DFT results

We ran PET-MAD corrected by r2SCAN, by thermodynamic integration on MgCuSn (F-43m) and found that its change of volume on melting by a potential corrected by DFT is 2.9 %.